Computed values

Q: What does DFT-PBEsol give for LaY2AlO6 (space group P3m1, #156) (remark: doubtful)?
A: The orientationally averaged effective hole mass (harmonic average) is 5.601 m_e.

Q: What does GLLB-SC give for K2SeBr6 (space group Fm-3m, #225) (-1% uniaxial strain along [111]) (remark: doubtful)?
A: The orientationally averaged effective hole mass (harmonic average) is 1.862 m_e.

Q: What does GLLB-SC give for In2GeSiO7 (space group Cm, #8) (-3% uniaxial strain along [100]) (remark: doubtful)?
A: The orientationally averaged effective hole mass (harmonic average) is 2.037 m_e.

Q: What does PW91 give for InBN2 (space group R3m)?
A: The orientationally averaged effective hole mass (harmonic average) is 0.312 m_e.

Task: estimate the DFT (LDA) result for Sc2InN3 (space group P-3m1, #164) (+2% uniaxial strain along [0001], other dimensions held).
Answer: orientationally averaged effective hole mass (harmonic average) 0.399 m_e, energy difference ΔE with respect to the unstrained lattice 5.185 meV per atom and tension-positive uniaxial stress 7.922 GPa

Q: What does DFT-PBE give for Mg4HfSiO8 (space group C2/m, #12) (remark: doubtful)?
A: The orientationally averaged effective hole mass (harmonic average) is 3.336 m_e.

Task: estimate the DFT-PBE result for Al7P2As5 (space group R3m, #160) (+1% biaxial strain in the (0001) plane, other dimensions held).
Answer: orientationally averaged effective hole mass (harmonic average) 0.260 m_e

Task: estimate the DFT-PBE result for BaSnN2C2S2Cl2 (space group Pm, #6) (+0.8% biaxial strain in the (001) plane) (remark: doubtful).
Answer: orientationally averaged effective hole mass (harmonic average) 0.999 m_e

Task: estimate the DFT-PBEsol result for Si2GeO6 (space group C222) (+2% biaxial strain in the (100) plane) (remark: doubtful).
Answer: orientationally averaged effective hole mass (harmonic average) 2.669 m_e

Q: What does DFT-r2SCAN give for K3Na3Bi2 (space group P-6m2, #187) (remark: doubtful)?
A: The orientationally averaged effective hole mass (harmonic average) is 5.035 m_e.

Task: estimate the DFT-PBE result for Sn3Ge3N8 (space group C2) (-0.5% uniaxial strain along [100]).
Answer: orientationally averaged effective hole mass (harmonic average) 1.562 m_e

Q: What does rev-vdW-DF2 give for Ni2Cl3Br (space group C2/m) (+2% biaxial strain in the (001) plane)?
A: The orientationally averaged effective hole mass (harmonic average) is 1.119 m_e, the largest atomic spin magnetic moment is 1.432 Bohr magnetons, the energy difference ΔE with respect to the unstrained lattice is 5.009 meV per atom and the half-trace of the in-plane stress tensor (compression negative) is 2.130 GPa.

Task: estimate the DFT-PBEsol result for tetragonal GeO2.
Answer: orientationally averaged effective hole mass (harmonic average) 1.309 m_e

Task: estimate the PBE+D3 result for a sheet of BiSbTe3.
Answer: orientationally averaged effective hole mass (harmonic average) 0.525 m_e

Task: estimate the rSCAN result for Al3AsSb2 (space group I-4m2, #119).
Answer: orientationally averaged effective hole mass (harmonic average) 0.211 m_e

Task: estimate the DFT-r2SCAN result for pyrochlore Y2Mn2O7 (-2.25% uniaxial strain along [001]).
Answer: orientationally averaged effective hole mass (harmonic average) 1.721 m_e and largest atomic spin magnetic moment 2.679 Bohr magnetons

Task: estimate the DFT-r2SCAN result for MgO.
Answer: orientationally averaged effective hole mass (harmonic average) 0.895 m_e and melting point 3095 K
In experiments on MgO (Fm-3m), the melting point is 2800 °C (approximate).

Q: What does PBE+D3 give for In5GaSe5S (space group P3m1, #156) (remark: doubtful: the gap is so narrow that the bands may be inverted)?
A: The orientationally averaged effective hole mass (harmonic average) is 0.103 m_e.

Task: estimate the DFT-PBEsol result for a 2D slab of W2SSe3.
Answer: orientationally averaged effective hole mass (harmonic average) 0.443 m_e

Q: What does DFT (LDA) give for YScGa2O6 (space group R3, #146) (on the lattice of YScAl2O6)?
A: The orientationally averaged effective hole mass (harmonic average) is 2.622 m_e.

Q: What does PBE+D3(BJ) give for a sheet of Bi3SbTe6 (-1.5% biaxial strain in its plane)?
A: The orientationally averaged effective hole mass (harmonic average) is 0.285 m_e, the energy difference ΔE with respect to the unstrained lattice is 3.864 meV per atom and the average in-plane stress σ2D (+ tensile, − compressive) is -1.283 N/m.

Task: estimate the TPSS result for Hf2N2Se (space group P-3m1, #164).
Answer: orientationally averaged effective hole mass (harmonic average) 0.385 m_e

Q: What does DFT-PBEsol give for TaNbO5 (space group P2/m, #10)?
A: The orientationally averaged effective hole mass (harmonic average) is 1.735 m_e.

Q: What does r2SCAN+SOC give for CdZnTe2 (space group P3m1, #156) (at 6 GPa)?
A: The orientationally averaged effective hole mass (harmonic average) is 0.239 m_e.

Q: What does PBEsol+D3 give for MgCdSn2O6 (space group R3, #146) (+1% biaxial strain in the (0001) plane, other dimensions held)?
A: The orientationally averaged effective hole mass (harmonic average) is 2.209 m_e.

Q: What does DFT-PBEsol give for SrCaPt3O8 (space group R3m, #160)?
A: The orientationally averaged effective hole mass (harmonic average) is 2.719 m_e.

Q: What does DFT-r2SCAN give for rock-salt SrS (space group Fm-3m, #225) (+1% uniaxial strain along [001])?
A: The orientationally averaged effective hole mass (harmonic average) is 0.567 m_e, the energy difference ΔE with respect to the unstrained lattice is 0.939 meV per atom and the tension-positive uniaxial stress is 1.069 GPa.

Task: estimate the PW91 result for AlGa3O6 (space group Cm, #8).
Answer: orientationally averaged effective hole mass (harmonic average) 3.402 m_e

Task: estimate the revPBE result for Sr3Hf2PbO9 (space group P-3m1) (remark: doubtful).
Answer: orientationally averaged effective hole mass (harmonic average) 1.303 m_e

Task: estimate the DFT-r2SCAN result for Si5GeN8 (space group Pm) (+3% biaxial strain in the (001) plane).
Answer: orientationally averaged effective hole mass (harmonic average) 1.039 m_e and half-trace of the in-plane stress tensor (compression negative) 13.11 GPa

Q: What does PBE+D3(BJ) give for SnCdO2 (space group P4mm) (remark: doubtful)?
A: The orientationally averaged effective hole mass (harmonic average) is 0.606 m_e.

Task: estimate the revPBE result for Zr2SnPtS8 (space group C2/c) (remark: doubtful).
Answer: orientationally averaged effective hole mass (harmonic average) 0.736 m_e